We ran DFT-r2SCAN on Co diffusion by exchange with a vacancy in hexagonal Pd2Si (P-62m, hexagonal) (occupying the Pd lattice site, associated with a missing Pd atom) (remark: not checked against measurements) and found that its solute-vacancy binding energy (positive if they attract) is 0.10 eV.

We ran optB86b-vdW on r²SCAN geometries on Ir diffusion by exchange with a vacancy in orthorhombic RhSi (Pnma, orthorhombic) (starting pair Ir_Si–V_Si, lowest pair with Ir at Rh's site, cell axes with b < a < c) (remark: not checked against measurements; may not be converged with the cell's size; the host rearranges differently round the pair and the lone vacancy) and found that its solute-vacancy binding energy (positive if they attract) is 0.60 eV.

When Sc diffusion by exchange with a vacancy in hexagonal TaN (P-6m2, hexagonal) (occupying the Ta lattice site, associated with a missing Ta atom) is calculated with optB86b-vdW on r²SCAN geometries (remark: not checked against measurements), the solute-vacancy binding energy (positive if they attract) is 0.52 eV.

We ran DFT-r2SCAN on In diffusion by exchange with a vacancy in hexagonal NbN (P-6m2, hexagonal) (occupying the N lattice site, associated with a missing N atom) (remark: not checked against measurements) and found that its solute-vacancy binding energy (positive if they attract) is 0.71 eV.